| formula | space group | system | method | remark | W–N nearest-neighbour bond length for charge +6 [angstrom] | W–N nearest-neighbour bond length for charge +5 [angstrom] |
|---|---|---|---|---|---|---|
| YAl3N4 | Cm, monoclinic | W interstitial defect, an ordered alloy | DD-RSH-CAM | the guest may have taken a host atom's site; this charge state isn't settled | 1.82 | 1.85 |